First-principles data

| formula | space group | functional | remark | energy of mixing from In2CO and Al2CO in the P3m1 structure [meV/atom] |
|---|---|---|---|---|
| In₃AlC₂O₂ | P3m1 | PBE | doubtful: it includes the strain energy of another functional's geometry | 131.1 |